Calculated properties

Calculations on the (101) surface of La2ZrO5 [Pnma] with DFT-r2SCAN yield a surface formation energy of 0.88 J m-2.

With DFT-r2SCAN, we obtain for Zn2Si2SbAs3 [C2] a density of 4.84 g cm⁻³, an energy relative to the most stable decomposition products of 32 meV per atom and an atomization energy per atom of 3.12 eV/atom.